First-principles data

Within TASK on r²SCAN geometries, AlP (F-43m) at a substitutional Te doping level of 7.6×10²⁰ cm⁻³ (P-site dopant fraction x = 3.12%) (without spin-orbit coupling, periodic arrangement of neutral dopant atoms, undoped bulk r2SCAN cell dimensions) (remark: the same calculation in HSE06 missed its lab check) is found to have a m*_opt (undoped host, rigid bands, same electron concentration) of 0.405 m_0 and an unscreened intraband plasma energy ħω_p of the dopant-free host with the Fermi level rigidly shifted to the same electron density of 1.61 eV.

Within DD-PBE0 on HSE06 geometries, the complex formed by a C-on-Si antisite and a C-on-Si antisite in 3C-silicon carbide (F-43m, No. 216) (3C polytype, charge +1, spin 1/2, about Cs symmetry, nucleus: C with 1 C at 1.53 Å and 3 Si at 1.96 to 1.97 Å, 3.15 Å from the atom with the most spin, mean of 2 alike) is found to have an isotropic ¹³C hyperfine coupling constant of 6.36 MHz, an anisotropic ¹³C HFC A_aniso (A∥ = A_iso + 2A_aniso) of 2.85 MHz and a Voronoi atomic spin population ρ of 0.025 electrons.

Within hybrid DFT (HSE06), Zr on Zn's site in Zn2SnO4 (P4122) (on the 4a site with 6 O neighbours at a mean 2.13 Å, with the pure elements as reservoirs) (remark: a hybrid suits this metal reservoir poorly; not checked against measurements) is found to have a ΔH_f (E_F = E_VBM + E_g/2) of -6.22 eV, an equilibrium charge state for a mid-gap Fermi level of 2 e and a defect formation energy ΔH_D,q (q = +2, E_F = E_V) of -9.54 eV.

Nb incorporated on the Mg sublattice in magnesium oxide (Fm-3m, No. 225) (charge +2, spin 1/2, about D4h symmetry, nucleus: O with 1 Nb at 2.09 Å and 5 Mg at 2.15 to 2.17 Å, 2.09 Å from the atom with the most spin, mean of 4 alike) was studied in hybrid DFT (HSE06), where its ¹⁷O A-tensor eigenvalue of smallest magnitude equals 6.01 MHz, its intermediate-magnitude principal value of the ¹⁷O hyperfine tensor equals 6.63 MHz, its oxygen-17 hyperfine interaction tensor eigenvalue farthest from zero equals -17.1 MHz and its core contribution to the ¹⁷O Fermi contact term equals 4.74 MHz.

An O atom (bonded to 4 In; 3.99 Å from the defect) at an O vacancy with one H 4.1 Å away (charge +1; as H on metal; the missing O was bonded to 4 In; the metals nearest to the vacant site are In at 2.2 Å, In at 2.3 Å, In at 2.5 Å, In at 2.7 Å and Zn at 2.9 Å) in amorphous InZnO_x (In/Zn = 5/1) was studied in DFT (r2SCAN) (remark: not checked against measurements; a learned potential made the glass; without the cell's charged background, about 0.2 eV higher per unit of positive charge; with the core hole its sign may differ), where its initial-state O 1s binding energy relative to the average for oxygen in the defect-free film equals 0.42 eV and its initial-state oxygen 1s core-electron binding energy minus that of the same atom without the defect equals 0.14 eV.

Within r²SCAN on HSE06 geometries, As on C's site next to interstitial C in C (Fd-3m) (charge +2, spin 1/2, about Cs symmetry, nucleus: C with 4 C at 1.52 to 1.55 Å, 2.29 Å from the atom with the most spin, mean of 2 alike) (remark: in a test radical the isotropic part was over 25% off the all-electron value) is found to have an isotropic ¹³C hyperfine coupling constant of 33.9 MHz and an anisotropic ¹³C HFC A_aniso (A∥ = A_iso + 2A_aniso) of 5.20 MHz.

Within rev-vdW-DF2, atomic S on the Ni/Si-terminated NiSi(010) surface (axes b < a < c, 1.7 S atoms/nm², most stable site) is found to have a vertical position of S above the clean surface's outermost atoms of 1.41 Å, a nearest-neighbor S–Si distance of 2.24 Å, a nearest-neighbor S–Ni distance of 2.37 Å and a Bader charge on S of -1.02 e.

Within r²SCAN+rVV10, the band of the C-C stretch of CH3 bonded to C (mixed with the rock of CH3 bonded to C; the higher in wavenumber of 2 such; 2 modes per cell) at the reacting site after the step O-SiMe3* + [AlMe2(OiPr)]2 → O-Al2Me3(OiPr)2* + SiMe4 (earlier: SiMe3(NMe2) binds at O-H and loses NMe2 as HNMe2) on α-cristobalite SiO2(101) with 4.9 single silanols per nm² (1.6 nm² cell) (remark: such values missed their lab check in r2SCAN+rVV10; the product may have lower forms) is found to have an intensity-weighted mean harmonic frequency of 1163 cm-1 and a harmonic band position after H → D exchange of 919 cm-1.